DFT results

Calculations on Cs2NaLuH6 (space group No. 225) with r2SCAN meta-GGA yield a G of 14 GPa and a Young's modulus of 34 GPa. Calculations on NbMoTe3I (space group C2/m) with r²SCAN+rVV10 yield a G of 18 GPa and a Young's modulus of 47 GPa. Calculations on Pt2B (space group No. 58) with r2SCAN meta-GGA yield a crystallographic density Dx of 16.95 g cm⁻³, an atomisation energy per atom of 6.14 eV per atom and a DOS(EF) of 0.205 per eV per atom. With G₀W₀@r²SCAN, we obtain for BSe (space group No. 186) a calculated minimum direct gap minus fundamental gap from G0W0, excluding exciton binding of 1.06 eV. With r²SCAN+rVV10, we obtain for NaNbSb (space group No. 129) a G of 23 GPa and a Young's modulus of 59 GPa. Calculations on diamond (C) with a search for surface states (r²SCAN) (remark: may differ on a face or cut of like energy) yield a calculated band gap narrowing due to unoccupied surface states of 2.22 eV, a calculated intrusion of filled surface bands into the bulk gap of 0.19 eV and a calculated energy range of the band gap covered by surface states of 2.41 eV. Calculations on Ba3HfO4(O2) (space group No. 10) with DD-RSH-CAM with spin-orbit coupling yield a calculated lowest direct band-to-band transition energy minus band gap in DD-RSH-CAM of 0.03 eV. With r2SCAN meta-GGA, we obtain for LaBiGa2O6 (space group No. 36) a formation energy per atom of -2.29 eV per atom. Calculations on Pb2TiGeO6 (110) (space group No. 225) with r2SCAN meta-GGA yield a γ_surf of 0.72 J/m2. Calculations on In4AsP3 (space group I-42m) with DD-RSH-CAM with spin-orbit coupling yield a calculated lowest direct band-to-band transition energy minus band gap in DD-RSH-CAM of 0.00 eV. Calculations on Sc6Hf15C19 (space group No. 147) with r2SCAN meta-GGA yield a crystallographic density Dx of 9.89 g cm⁻³, an E_hull (compound itself excluded from the hull) of 70 meV per atom, an atomisation energy per atom of 7.51 eV per atom and a DOS(EF) of 0.07 per eV per atom. Calculations on Zr2Co2Ga3Al7 (space group No. 25) with r2SCAN meta-GGA yield a net magnetic moment μ of 0.00 μB per atom.